| Formula | Method | Remark | Nearest-neighbor Fe distance at the lowest-energy site [Å] | Adatom height at the lowest-energy site, relative to the outermost atom of the clean surface [Å] | Bader charge at the most stable site [e] | Adatom local spin magnetic moment, magnitude, by Hirshfeld analysis at the energetically most favorable site [Bohr magnetons] |
|---|---|---|---|---|---|---|
| single V atom adsorbed on Fe(100) | RPBE | functionals disagree on its spin | 2.41 | 1.38 | 0.40 | 2.38 |